Simulation summary

According to TPSS, NbReMo2S8 [P-6m2] has a DOS near EF (about ±0.4 eV) of 0.402 states/eV per atom.

At the DFT (PBEsol) level, Co3NiSi8 [Pm-3m] (+2% uniaxial strain along [110], other dimensions held) shows a DOS near EF (about ±0.4 eV) of 0.301 states/eV per atom, an energy difference ΔE with respect to the unstrained lattice of 4.693 meV atom⁻¹ and a longitudinal stress in uniaxial tension (+) or compression (−) of 5.960 GPa.

According to GFN1-xTB (tight binding), HfZrTi2Se8 [Pmm2] (+1% biaxial strain in the (001) plane) (remark: doubtful: the average over energy may be far from the value at the Fermi level itself, and can even change the other way) has a DOS near EF (about ±0.4 eV) of 0.946 states/eV per atom.

At the DFT-LDA level, Pb3ZrRu2O9 [Cmmm] shows a DOS near EF (about ±0.4 eV) of 0.474 states/eV per atom, a spin polarisation near the Fermi level of -13.72 % and a largest local spin magnetic moment μ_spin of 0.766 μ_B.